Computed values

HSE06+D3(BJ) gives RuO₄ (C2/c, #15) (ε_biax = -3% in the (100) plane, all other strains zero) (remark: doubtful) a hole mass (harmonic mean over directions) of 2.002 m_e.
r2SCAN predicts that SrBi₂O₆ (P-31m, #162) (7.5 GPa) has a hole mass (harmonic mean over directions) of 3.312 m_e.